Computed values

According to RPBE//rev-vdW-DF2, the reaction Ru(CH2CHCHCH2)(PhEt)* → Ru(CH2CHCHCH)(PhEt)* + H* on Ru(10-15) precovered with 5.9 CO per nm² (1.69 nm² cell, PhEt: ethylbenzene) has a change in transition-state energy from the clean surface, with both energies relative to the gas of 1.61 eV.
According to RPBE//rev-vdW-DF2, the reaction CH3CH2OH* → CH3CH2O* + H* on Mo(110) precovered with 4.5 N(CH3)2 per nm² (1.12 nm² cell) (remark: the layer rearranges into a higher form than its reference, and a lower one may exist; it binds differently on the clean surface) has a change in transition-state energy from the clean surface, with both energies relative to the gas of 1.02 eV.